[TiCl$_3$(H$_2$O)$_3$] dissolved in water, octahedral, S = 1/2 | ωB97M-V/SMD//B3LYP-D4 with no outer waters | q$_{IAO}$(Ti) 1.17 e | mean IAO partial charge on the Cl ligands -0.57 e | mean IAO fragment charge per aquo ligand 0.18 e | most positive H atomic charge (IAO) 0.440 e | integrated spin density on Ti 0.97